Calculated properties

compound	symmetry	theory	states at the Fermi level [per eV per atom]
CaY3As4	No. 13	r²SCAN+rVV10	0.35
HfZr3Mn8	R3m	DFT (r2SCAN)	0.71
Tm5Os4Ge10	No. 127	DFT (r2SCAN)	0.48
PrMgNi4H4	No. 31	DFT (r2SCAN)	0.20
Sr3Pd8Ag	R3m	DFT (r2SCAN)	0.53
RuIr5	No. 123	DFT (r2SCAN)	0.87
BaCrS3	No. 62	DFT (r2SCAN)	0.29
ordered AuIn0.8Al0.2	No. 1	DFT (r2SCAN)	0.31
ScMgIr4	No. 216	DFT (r2SCAN)	0.86
HfAgGa	P-6m2	DFT (r2SCAN)	0.47
TlAuS2	P4/mbm	r²SCAN+rVV10	0.035
ZrTa	P4/nmm	DFT (r2SCAN)	1.23